We ran r2SCAN with spin–orbit coupling on conduction electrons in O2 S1 Sc2 in No. 194 and found that its maximum power factor divided by relaxation time at 300 K is 7.8 ×10¹⁰ W/(m K² s), its maximum power factor divided by relaxation time at 600 K is 21 ×10¹⁰ W/(m K² s) and its maximum power factor divided by relaxation time at 900 K is 35 ×10¹⁰ W/(m K² s).